Calculated properties

Within transition-state theory on ωB97M-V//r2SCAN+rVV10, the reaction [C4H11N]* + HfCl4 → [C4H11N]·HfCl4* at a full inhibitor layer of butylamine (bound by BuNH2 → C4H11N*; 1.7 per nm²) on a-Si3N4 with 4.3 NH2/nm² and 4.3 NH/nm² (1.16 nm² cell, gas at 10 Pa) (remark: not checked against measurements; an unconfirmed saddle; its edge-sharing tetrahedra may be unusually reactive; one patch of a glass that a learned potential made; the reference layer relaxed to a lower form; the slab has a lower form; with estimated vibrations) is found to have a log10 k_fwd (k_fwd in s⁻¹, adsorbed reactant) at 250 °C of -3.1.

The reaction O-H* + Hf(OtBu)4 → O-Hf(OtBu)3* + tBuOH (Hf(OtBu)4 = tetrakis(tert-butoxo)hafnium) at a full inhibitor layer of trimethoxy(propyl)silane (bound by Si(nPr)(OMe)3 + H* → SiC5H13O2* + CH4O; 2.5 per nm²) on amorphous HfO2 with 6.7 OH per 100 Å² of surface (1.19 nm² cell, gas at 10 Pa) was studied in transition-state theory on HSE06-D3(BJ)//r2SCAN+rVV10 (remark: not checked against measurements; crowded by its periodic images; from a constrained structure, not a true saddle; one patch of a glass that a learned potential made; with estimated vibrations), where its log10 k_fwd (k_fwd in s⁻¹, adsorbed reactant) at 250 °C equals -35.0.

Within transition-state theory on optB88-vdW//r2SCAN+rVV10, the reaction pyrrole → NC4H4* + H* (by N-H scission) on clean W(110) (1.13 nm² cell, gas at 10 Pa) (remark: r2SCAN+rVV10 missed its lab check on sticking probabilities; with estimated vibrations) is found to have a log10 k_fwd (k_fwd in s⁻¹, adsorbed reactant) at 250 °C of 4.4.

Within transition-state theory on rev-vdW-DF2//r2SCAN+rVV10, the reaction AsH3 → AsH2* + H* (with the H going to the surface's O, opening one of the surface's Si-O bonds) on methylated amorphous SiO2 with 2.8 × 10¹⁴ Si-CH3/cm² and 1.4 × 10¹⁴ OH/cm² (SiOCH model) (1.45 nm² cell, gas at 10 Pa) (remark: this method missed its lab check on sticking probabilities; a lower path may exist; one patch of a glass that a learned potential made; the slab may have a lower form; with estimated vibrations) is found to have a log10 k_fwd (k_fwd in s⁻¹, adsorbed reactant) at 250 °C of -14.0.

Within transition-state theory on ωB97M-V//r2SCAN+rVV10, the reaction Ru(EtCp)* + H2 → RuH* + EtCpH on amorphous Ta2O5 substrate (OH density 4.7/nm²) after the Ru(EtCp)2 precursor chemisorbs on O-H* and loses one ligand as EtCpH to leave O-Ru(EtCp)* (1.27 nm² cell, gas at 10 Pa) (remark: not checked against measurements; a lower path may exist; one patch of a glass that a learned potential made; the adsorbed molecule has a nearly broken bond; the saddle covers only part of the step; the slab has a lower form; with estimated vibrations) is found to have a log10 k_fwd (k_fwd in s⁻¹, adsorbed reactant) at 250 °C of -2.5.

Within transition-state theory on rev-vdW-DF2//r2SCAN+rVV10, the reaction MoCl5 → MoCl5* (between the inhibitors) at a full inhibitor layer of pivalic acid (bound by tBuCOOH → C5H9O* + O* + ½ H2; 2.6 per nm²) on clean Mo(110) (1.54 nm² cell, gas at 10 Pa) (remark: not checked against measurements; from a constrained structure, not a true saddle; the adsorbed precursor is ionized, so this holds only at about one per cell; the top may be a constrained point on the way into the layer; with estimated vibrations) is found to have a log10 k_fwd (k_fwd in s⁻¹, adsorbed reactant) at 400 °C of 8.5.

Within transition-state theory on optB88-vdW//r2SCAN+rVV10, the reaction BuCCH → C6H9* + H* (by C-H scission; BuCCH = 1-hexyne) on amorphous Al2O3 with 7.2 OH per 100 Å² of surface (1.11 nm² cell, gas at 10 Pa) (remark: r2SCAN+rVV10 missed its lab check on sticking probabilities; a lower path may exist; includes a surface proton's move; one patch of a glass that a learned potential made; the slab has a lower form; with estimated vibrations) is found to have a log10 k_fwd (k_fwd in s⁻¹, adsorbed reactant) at 250 °C of -0.9.

The reaction [C4H9S]* + MoO2Br2 → Br* + [C4H9S]MoO2Br at a full inhibitor layer of butanethiol (bound by BuSH → C4H9S* + ½ H2; 5.6 per nm²) on bare TiN(100) (1.78 nm² cell, gas at 10 Pa) was studied in transition-state theory on optB88-vdW//r2SCAN+rVV10 (remark: not checked against measurements; from a constrained structure, not a true saddle; the reference layer relaxed to a lower form; the top may be a constrained point on the way into the layer; with estimated vibrations), where its log10 k_fwd (k_fwd in s⁻¹, adsorbed reactant) at 400 °C equals -2.1.